When LiYSSe in R3m is calculated with MS1, the electron effective mass m* is 0.48 mₑ. We ran PBEsol on Cs2BaSn2Te4 in C2/m and found that its electron effective mass m* is 0.24 mₑ. We ran PBEsol on RbTaOI3Br in P1 (remark: doubtful) and found that its electron effective mass m* is 1.05 mₑ. We ran HSE06 on Mg3CoMn6O16 in P3m1 (remark: not the ground state) and found that its electron effective mass m* is 0.96 mₑ. We ran MS0 on NaGaGeO4 in I-4 and found that its electron effective mass m* is 0.41 mₑ. We ran LDA+U on LiAg3TiSe4 in P-43m and found that its electron effective mass m* is 1.04 mₑ. We ran PBEsol on Be4Zn2S3Se3 in P3m1 and found that its electron effective mass m* is 0.42 mₑ. We ran r2SCAN on PbZn3Se3Te in Pmm2 and found that its electron effective mass m* is 0.29 mₑ. We ran HSE12+SOC on CdHg3SeS2Te in Cm and found that its electron effective mass m* is 0.05 mₑ. We ran r2SCAN on Al7AsSb6 in R3m and found that its electron effective mass m* is 0.17 mₑ. When Li3H2F in P-3m1 is calculated with WC, the electron effective mass m* is 0.50 mₑ. When BeZnCd2S2Se2 in Pm is calculated with r2SCAN, the electron effective mass m* is 0.18 mₑ. We ran BEEF-vdW on AgGeP in R3m and found that its electron effective mass m* is 0.20 mₑ. When Cd2Pb2SeTe3 in R3m is calculated with TASK, the electron effective mass m* is 0.71 mₑ. We ran AM05 on Ba2SrTiSn2O9 in P-3m1 and found that its electron effective mass m* is 0.37 mₑ. We ran BEEF-vdW on NaKAuP in Ama2 and found that its electron effective mass m* is 0.40 mₑ. We ran r2SCAN+SOC on ZnAsP in I212121 and found that its electron effective mass m* is 0.23 mₑ. When Ba3ZrSnPbO9 in P3m1 is calculated with TASK, the electron effective mass m* is 0.36 mₑ. We ran HISS+SOC on InGa2Al3Sb6 in P3m1 and found that its electron effective mass m* is 0.09 mₑ. We ran PBEsol+D3(BJ) on Na2LiSe3 in Cm and found that its electron effective mass m* is 0.47 mₑ. We ran r2SCAN on RbCdBiF6 in P312 and found that its electron effective mass m* is 1.14 mₑ. We ran HSE03 on MgAgInTe3 in Cm and found that its electron effective mass m* is 0.13 mₑ. We ran PBEsol on KSrBiI6 in P312 and found that its electron effective mass m* is 0.95 mₑ. When SrPtSO6 in P312 is calculated with LDA (remark: doubtful), the electron effective mass m* is 3.46 mₑ. When ordered In0.25Ga0.75Sb in R3m is calculated with TASK (remark: doubtful: the gap is so narrow that the bands may be inverted), the electron effective mass m* is 0.02 mₑ. We ran PBEsol on KBr2Cl in R-3m and found that its electron effective mass m* is 0.96 mₑ. We ran PBEsol on Na3Li2InO4 in C2 and found that its electron effective mass m* is 0.39 mₑ. When BaYSe2F in P4/mmm is calculated with AM05, the electron effective mass m* is 0.31 mₑ. We ran r2SCAN on Cu4Zn2Ge2Se5S3 in P1 and found that its electron effective mass m* is 0.11 mₑ. When InAsO4 in Cmmm is calculated with r2SCAN, the electron effective mass m* is 0.20 mₑ. When SiTeS in I212121 is calculated with r2SCAN, the electron effective mass m* is 0.55 mₑ. When Zn2GaPN4 in I-4 is calculated with LDA, the electron effective mass m* is 0.33 mₑ.